Relaxed structures from a DFT study of Fe on Al's site at the Al core of the 90° Shockley partial in AlAs (F-43m)

They can include metastable forms and reference structures, such as a clean host or a free molecule. Learned potentials proposed many of the starting structures, and made any amorphous part.

The defect in the dipole's cell (Al287As288Fe, net moment 3 μB), relaxed in r2SCAN:
576
Lattice="19.6482 -19.728 0.0167 22.0094 19.728 -0.0284 0 0 16.0645" pbc="T T T"
As 20.446 -16.853 0.012
Al 22.749 -16.024 0.017
As 15.683 -13.56 0.013
As 22.639 -13.561 0.01
Al 18.011 -12.734 0.013
As 10.99 -10.268 0.025
As 17.98 -10.271 0.009
Al 20.304 -9.451 0.007
As 20.341 -6.988 0.005
As 27.229 -6.998 0.002
Al 22.66 -6.16 0.003
Al 29.539 -6.215 0.023
Al 8.634 -6.103 0.019
Al 15.716 -6.147 0.001
As 36.282 -3.797 -0.006
As 15.84 -3.688 -0.001
As 22.791 -3.695 -0.001
As 29.605 -3.746 0.018
As 8.567 -3.636 0.02
Al 3.835 -2.859 0.015
Al 18.199 -2.873 -0.001
As 18.542 -0.426 -0.004
Al 1.126 0.419 0.016
As 35.477 2.831 0.011
As 21.179 2.874 -0.006
Al 16.611 3.711 -0.003
Al 23.511 3.716 -0.007
Al 37.805 3.707 -0.012
As 30.65 6.117 0.04
As 16.721 6.164 0.005
As 23.63 6.175 0
Al 19.023 6.981 0
Al 25.961 6.994 0.006
Al 32.989 6.972 0.006
As 12.157 9.427 -0.009
As 19.058 9.439 0.007
As 26.004 9.46 0.002
Al 14.458 10.217 0.03
Al 21.36 10.276 -0.002
Al 28.333 10.292 0.014
As 21.328 12.739 -0.006
As 28.318 12.762 -0.003
Al 16.723 13.482 -0.001
Al 23.637 13.569 -0.009
As 23.529 16.029 -0.021
Al 18.89 16.829 -0.021
As 3.47 -0.412 0.076
Al 8.129 0.453 0.059
Al 30.632 3.635 0.101
As 14.433 12.665 0.075
Al 31.922 -3.019 0.232
Al 13.754 0.569 0.179
As 32.478 -0.61 0.746
Fe 11.47 0.532 1.49
As 34.781 -0.617 1.752
As 12.252 -3.598 1.881
As 28.847 -0.472 1.942
Al 24.358 0.43 1.933
As 16.984 -16.844 2.014
Al 19.3 -16.015 2.019
As 19.178 -13.558 2.017
As 26.071 -13.521 1.994
Al 14.481 -12.764 2.022
Al 21.491 -12.737 2.016
As 14.478 -10.283 2.016
As 21.454 -10.277 2.012
As 28.338 -10.271 1.999
Al 30.653 -9.522 2.011
Al 9.828 -9.401 2.036
Al 16.814 -9.449 2.018
Al 23.76 -9.448 2.012
As 30.644 -7.086 2.016
As 16.856 -6.979 2.02
As 23.789 -6.99 2.009
As 9.842 -6.91 2.027
Al 19.194 -6.161 2.013
Al 26.098 -6.183 2.007
Al 12.193 -6.075 1.963
As 5.059 -3.658 2.029
As 19.326 -3.698 2.015
As 26.195 -3.72 2
Al 35.153 -3.049 2.019
Al 21.665 -2.861 2.002
Al 28.502 -2.932 2.017
Al 14.666 -2.817 1.983
As 15.106 -0.387 2.017
As 22.004 -0.409 1.981
Al 4.701 0.429 2.045
Al 17.436 0.417 1.999
Al 39.333 0.432 1.97
As 4.244 2.87 2.003
As 10.964 2.901 1.963
As 17.73 2.868 2.001
As 24.684 2.879 1.99
Al 34.199 3.586 2.022
Al 20.041 3.701 2.001
Al 27.052 3.683 2.002
Al 6.506 3.759 1.975
Al 13.192 3.787 2.003
As 34.15 6.082 2.005
As 13.293 6.227 2.009
As 20.165 6.16 2.007
As 27.137 6.152 2.009
Al 8.72 7.015 1.961
Al 15.596 6.984 2.017
Al 22.476 6.999 2.007
As 15.613 9.43 2.033
As 29.514 9.449 2.023
As 22.521 9.462 2.007
Al 17.907 10.251 2.016
Al 24.84 10.294 2.008
As 17.872 12.706 2.017
As 24.821 12.76 2.002
Al 20.162 13.548 2.002
Al 27.145 13.603 2.007
As 20.047 16.007 1.988
Al 22.337 16.85 1.984
As 22.004 19.305 1.983
Al 32.935 -6.308 2.125
Al 7.392 -2.778 2.062
Al 29.483 6.964 2.051
As 7.106 -0.323 2.157
As 31.764 2.783 2.156
As 32.893 -3.87 2.268
Al 31.078 0.413 2.478
As 11.788 -0.412 3.743
As 38.124 -0.424 3.919
Al 27.696 0.418 3.897
Al 35.745 0.417 3.888
As 20.452 -16.852 4.024
Al 22.755 -16.025 4.029
As 15.681 -13.569 4.024
As 22.635 -13.568 4.023
Al 18.009 -12.741 4.023
Al 24.933 -12.741 4.017
As 10.992 -10.278 4.036
As 17.982 -10.279 4.02
As 24.886 -10.288 4.017
Al 20.304 -9.456 4.019
Al 27.189 -9.492 4.01
Al 13.32 -9.408 4.018
As 27.185 -7.051 4.016
As 20.344 -6.994 4.016
As 13.341 -6.921 4
Al 29.501 -6.339 4.024
Al 22.659 -6.161 4.014
Al 15.696 -6.119 4.022
Al 8.687 -6.012 4.04
As 29.492 -3.918 4.009
As 36.289 -3.773 4.049
As 22.784 -3.701 4.008
As 15.792 -3.649 4.026
As 8.719 -3.5 4.05
Al 3.81 -2.868 4.024
Al 18.173 -2.855 4.017
Al 25.101 -2.876 4.004
Al 11.203 -2.771 3.956
As 3.476 -0.414 4.004
As 18.514 -0.406 4.04
As 25.393 -0.42 3.973
Al 1.148 0.423 3.993
Al 20.873 0.422 4.006
As 28.208 2.841 4.032
As 14.318 2.875 3.983
As 21.188 2.874 4.003
As 35.455 2.858 4.01
As 7.572 3.022 4.011
Al 16.61 3.691 4.013
Al 23.521 3.709 3.999
Al 37.801 3.699 3.988
Al 9.873 3.802 3.951
As 16.719 6.15 4.022
As 9.853 6.246 3.972
As 23.64 6.174 4.009
Al 12.153 7.019 4.009
Al 19.02 6.973 4.017
Al 25.971 7.001 4.014
Al 32.991 6.96 4.02
As 19.055 9.431 4.019
As 12.15 9.457 4.019
As 26.021 9.473 4.013
Al 14.465 10.207 4.048
Al 21.356 10.271 4.016
Al 28.353 10.32 4.023
As 21.322 12.732 4.01
As 28.363 12.806 4.011
Al 16.725 13.497 4.033
Al 23.629 13.562 4.006
As 23.511 16.02 3.994
Al 18.887 16.85 3.986
Al 14.047 0.412 4.066
As 30.646 6.11 4.083
As 14.451 12.644 4.092
Al 30.619 3.628 4.151
Al 31.703 -3.044 4.271
Al 8.066 0.624 4.284
As 31.186 -0.624 4.805
Al 10.373 0.603 5.419
As 28.871 -0.616 5.779
As 34.812 -0.481 5.929
Al 39.314 0.42 5.936
As 10.975 2.946 5.946
As 16.963 -16.855 6.025
Al 19.285 -16.027 6.031
As 19.169 -13.567 6.033
As 26.061 -13.521 6.043
Al 14.517 -12.727 6.033
Al 21.483 -12.745 6.031
As 14.495 -10.259 6.021
As 21.445 -10.285 6.03
As 28.336 -10.267 6.022
Al 23.751 -9.457 6.022
Al 30.647 -9.501 6.045
Al 9.83 -9.408 6.045
Al 16.829 -9.44 6.026
As 16.869 -6.977 6.017
As 23.774 -7.001 6.025
As 9.843 -6.918 6.043
Al 19.203 -6.159 6.021
Al 26.083 -6.211 6.024
Al 12.194 -6.076 6.031
As 26.156 -3.758 6.021
As 5.012 -3.703 6.028
As 19.335 -3.699 6.013
As 12.254 -3.595 6.038
Al 28.465 -3.038 6.005
Al 21.671 -2.863 6.016
Al 35.13 -2.946 6.039
Al 7.325 -2.811 6.034
As 22.01 -0.412 6.008
Al 24.334 0.442 5.995
As 4.218 2.874 6.03
As 17.741 2.865 6.019
As 24.667 2.889 6.015
Al 13.259 3.738 5.994
Al 20.053 3.695 6.015
Al 27.022 3.705 6.017
Al 6.49 3.758 6.036
As 13.287 6.189 6.005
As 20.169 6.157 6.022
As 27.127 6.168 6.028
As 34.198 6.159 6.027
Al 8.713 7.015 5.987
Al 15.59 6.974 6.032
Al 22.48 6.99 6.018
As 22.518 9.452 6.021
As 29.509 9.461 6.038
Al 17.909 10.239 6.028
Al 24.835 10.277 6.021
As 17.881 12.69 6.029
As 24.803 12.739 6.014
Al 20.164 13.554 6.016
Al 27.123 13.571 6.013
As 20.046 16.018 5.998
Al 22.337 16.858 5.999
As 22.02 19.317 5.97
As 30.642 -7.061 6.054
Al 32.944 -6.3 6.111
Al 14.659 -2.796 6.061
As 6.755 -0.412 6.102
Al 4.484 0.413 6.066
Al 17.369 0.418 6.068
Al 34.277 3.696 6.053
Al 29.471 6.984 6.066
As 15.61 9.422 6.054
As 32.911 -3.858 6.198
As 14.996 -0.35 6.182
As 31.943 2.834 6.175
Al 32.597 0.455 6.49
As 10.21 -0.418 7.697
Al 10.841 -2.795 7.942
As 25.543 -0.412 7.948
Al 27.929 0.423 7.914
Al 35.971 0.397 7.89
As 20.433 -16.856 8.044
Al 22.733 -16.023 8.047
As 15.684 -13.562 8.044
As 22.632 -13.561 8.042
Al 18.012 -12.736 8.044
Al 24.92 -12.697 8.034
As 17.981 -10.271 8.039
As 24.896 -10.246 8.034
Al 13.329 -9.438 8.035
Al 20.304 -9.45 8.038
Al 27.206 -9.449 8.027
As 13.374 -6.968 8.013
As 20.341 -6.986 8.035
As 27.228 -6.994 8.035
Al 15.72 -6.151 8.031
Al 22.659 -6.157 8.034
As 36.283 -3.796 8.027
As 15.853 -3.695 8.023
As 22.789 -3.692 8.028
Al 3.82 -2.864 8.045
Al 18.21 -2.87 8.029
Al 25.111 -2.861 8.022
As 18.581 -0.427 8.018
As 38.278 -0.433 7.979
Al 1.108 0.416 8.049
Al 20.894 0.425 8.01
As 35.477 2.831 8.044
As 7.627 2.879 8.016
As 21.191 2.877 8.026
As 28.236 2.862 8.005
As 14.406 3.022 8.019
Al 23.518 3.716 8.025
Al 37.806 3.705 8.021
Al 9.881 3.772 7.956
Al 16.687 3.761 8.03
As 9.851 6.216 7.988
As 16.754 6.203 8.039
As 23.632 6.174 8.032
Al 12.156 6.987 8.013
Al 19.049 7.005 8.033
Al 25.962 6.99 8.038
Al 32.989 6.969 8.038
As 12.154 9.427 8.024
As 19.068 9.456 8.04
As 25.999 9.453 8.035
Al 21.368 10.284 8.03
Al 28.327 10.278 8.046
As 21.327 12.744 8.026
As 28.301 12.742 8.029
Al 16.724 13.483 8.031
Al 23.635 13.568 8.023
As 23.517 16.027 8.011
Al 18.892 16.83 8.012
As 10.991 -10.271 8.057
Al 29.538 -6.214 8.055
Al 8.613 -6.13 8.052
As 8.521 -3.675 8.053
As 29.605 -3.744 8.051
As 3.442 -0.418 8.107
Al 7.926 0.403 8.074
Al 30.631 3.634 8.132
As 30.649 6.116 8.072
Al 14.457 10.218 8.062
As 14.432 12.666 8.108
Al 31.923 -3.019 8.264
Al 13.979 0.622 8.266
As 32.48 -0.61 8.779
Al 11.655 0.612 9.366
As 34.783 -0.617 9.785
As 12.265 -3.59 9.89
As 16.984 -16.846 10.05
As 26.062 -13.521 10.024
As 14.481 -10.288 10.047
As 21.453 -10.276 10.045
As 28.334 -10.268 10.03
Al 16.817 -9.452 10.05
Al 30.65 -9.521 10.043
Al 23.759 -9.446 10.045
As 30.643 -7.085 10.049
As 23.788 -6.987 10.041
Al 19.196 -6.161 10.046
Al 26.096 -6.181 10.04
Al 12.198 -6.072 9.985
As 19.332 -3.697 10.048
As 26.193 -3.717 10.033
Al 21.669 -2.858 10.035
Al 28.5 -2.931 10.049
Al 14.704 -2.82 10.012
As 28.844 -0.47 9.974
As 22.012 -0.407 10.02
Al 24.362 0.431 9.968
Al 39.336 0.431 10.009
As 4.224 2.868 10.033
As 10.966 2.933 9.955
As 17.764 2.87 10.039
As 24.686 2.881 10.026
Al 20.064 3.706 10.04
Al 27.053 3.684 10.036
Al 6.485 3.758 9.994
Al 13.23 3.797 10.002
As 34.15 6.08 10.037
As 13.293 6.234 10.038
As 20.176 6.165 10.042
As 27.137 6.152 10.043
Al 8.709 7.019 9.989
Al 15.601 6.989 10.046
Al 22.484 7.001 10.041
As 22.522 9.463 10.041
Al 17.908 10.254 10.048
Al 24.839 10.291 10.042
As 24.814 12.755 10.035
Al 20.162 13.549 10.037
Al 27.135 13.593 10.039
As 20.046 16.008 10.022
Al 22.336 16.851 10.02
As 22.01 19.307 10.031
Al 19.299 -16.016 10.056
As 19.177 -13.559 10.052
Al 14.483 -12.768 10.054
Al 21.49 -12.737 10.051
Al 9.83 -9.403 10.069
As 16.86 -6.982 10.051
As 9.846 -6.912 10.056
As 5.036 -3.672 10.061
Al 35.154 -3.049 10.052
Al 7.363 -2.796 10.092
As 15.272 -0.423 10.078
Al 4.645 0.423 10.091
Al 17.542 0.409 10.055
Al 34.199 3.585 10.055
Al 29.484 6.963 10.084
As 15.613 9.433 10.065
As 29.515 9.447 10.056
As 17.872 12.708 10.05
Al 32.935 -6.308 10.157
As 7.018 -0.349 10.21
As 31.763 2.783 10.188
As 32.893 -3.87 10.301
Al 31.076 0.413 10.509
As 11.815 -0.408 11.651
Al 27.696 0.419 11.932
Al 35.745 0.417 11.922
As 24.885 -10.288 12.05
Al 27.188 -9.492 12.044
Al 13.321 -9.411 12.046
As 27.184 -7.051 12.048
As 13.346 -6.925 12.022
Al 22.659 -6.16 12.048
As 29.491 -3.917 12.04
As 22.784 -3.7 12.043
Al 25.101 -2.875 12.038
Al 11.209 -2.772 11.955
As 25.393 -0.418 12.011
As 38.124 -0.424 11.955
Al 1.155 0.423 12.048
Al 14.09 0.39 12.046
As 14.315 2.864 11.996
As 21.195 2.876 12.049
As 35.455 2.858 12.043
As 7.556 3.018 12.027
Al 16.61 3.687 12.034
Al 23.526 3.712 12.039
Al 37.801 3.698 12.023
Al 9.851 3.801 11.973
As 9.852 6.244 11.99
As 23.643 6.176 12.045
Al 12.151 7.02 12.038
Al 19.02 6.972 12.047
Al 25.973 7.003 12.048
As 12.148 9.457 12.05
As 26.023 9.475 12.047
Al 21.356 10.271 12.048
As 21.322 12.732 12.044
As 28.366 12.808 12.042
Al 23.629 13.562 12.041
As 23.512 16.021 12.03
Al 18.887 16.85 12.021
As 20.454 -16.853 12.063
Al 22.757 -16.026 12.068
As 15.681 -13.569 12.058
As 22.635 -13.569 12.059
Al 18.009 -12.741 12.058
Al 24.932 -12.741 12.051
As 10.993 -10.278 12.07
As 17.982 -10.279 12.055
Al 20.304 -9.455 12.053
As 20.344 -6.994 12.05
Al 29.5 -6.338 12.057
Al 15.702 -6.128 12.056
Al 8.691 -6.01 12.066
As 36.289 -3.773 12.083
As 15.808 -3.661 12.059
As 8.724 -3.495 12.069
Al 3.811 -2.868 12.064
Al 18.185 -2.854 12.052
As 3.488 -0.413 12.082
As 18.557 -0.41 12.114
Al 20.902 0.422 12.061
As 28.208 2.842 12.066
As 16.718 6.146 12.051
As 30.646 6.11 12.117
Al 32.991 6.96 12.053
As 19.055 9.43 12.051
Al 14.464 10.207 12.08
Al 28.355 10.322 12.055
As 14.45 12.644 12.125
Al 16.724 13.497 12.067
Al 30.619 3.629 12.184
Al 31.702 -3.044 12.303
Al 8.054 0.62 12.278
As 31.185 -0.624 12.836
Al 10.399 0.633 13.309
As 28.872 -0.617 13.812
Al 12.199 -6.081 14.049
As 12.267 -3.602 14.038
Al 28.465 -3.038 14.038
As 34.809 -0.481 13.961
Al 24.341 0.442 14.038
Al 39.313 0.421 13.973
As 10.952 2.958 13.96
Al 13.236 3.734 13.998
As 13.283 6.185 14.032
Al 8.722 7.009 14.019
As 24.812 12.745 14.047
Al 20.163 13.552 14.05
Al 27.134 13.582 14.045
As 20.047 16.017 14.032
Al 22.339 16.858 14.036
As 22.019 19.316 14.013
As 16.965 -16.854 14.06
Al 19.289 -16.026 14.067
As 19.17 -13.566 14.068
As 26.069 -13.519 14.074
Al 14.516 -12.725 14.066
Al 21.485 -12.745 14.067
As 14.494 -10.256 14.054
As 21.445 -10.285 14.063
As 28.34 -10.272 14.053
Al 23.752 -9.458 14.056
Al 30.649 -9.502 14.078
Al 9.831 -9.404 14.077
Al 16.828 -9.44 14.061
As 30.642 -7.062 14.086
As 16.869 -6.977 14.055
As 23.774 -7.002 14.057
As 9.847 -6.912 14.071
Al 32.944 -6.3 14.144
Al 19.203 -6.16 14.057
Al 26.083 -6.212 14.058
As 26.156 -3.759 14.054
As 5.035 -3.688 14.061
As 19.336 -3.702 14.053
Al 21.672 -2.865 14.054
Al 35.129 -2.946 14.071
Al 7.355 -2.8 14.068
Al 14.663 -2.81 14.083
As 22.02 -0.416 14.063
Al 4.557 0.418 14.126
Al 17.341 0.416 14.105
As 4.238 2.874 14.066
As 17.714 2.861 14.055
As 24.67 2.89 14.053
Al 20.036 3.692 14.051
Al 27.024 3.707 14.052
Al 34.277 3.697 14.086
Al 6.507 3.761 14.07
As 20.161 6.154 14.056
As 27.129 6.17 14.063
As 34.198 6.16 14.06
Al 15.585 6.969 14.06
Al 22.475 6.99 14.052
Al 29.472 6.987 14.1
As 15.608 9.417 14.086
As 22.518 9.453 14.054
As 29.511 9.465 14.07
Al 17.907 10.235 14.061
Al 24.837 10.282 14.054
As 17.881 12.687 14.062
As 32.91 -3.858 14.23
As 6.861 -0.389 14.19
As 14.938 -0.358 14.21
As 31.943 2.835 14.208
Al 32.595 0.455 14.521
As 10.516 -0.37 15.604
Al 27.934 0.422 15.948
Al 35.967 0.398 15.921
As 13.368 -6.961 16.046
Al 10.91 -2.784 15.966
As 25.55 -0.415 15.985
As 38.271 -0.435 16.009
Al 20.869 0.423 16.048
As 28.238 2.862 16.038
Al 9.91 3.77 16.025
As 9.862 6.216 16.021
Al 12.163 6.986 16.049
Al 24.928 -12.699 16.068
As 24.899 -10.248 16.066
Al 27.21 -9.453 16.06
Al 13.327 -9.432 16.067
Al 25.112 -2.863 16.056
As 7.652 2.896 16.053
As 14.298 2.964 16.054
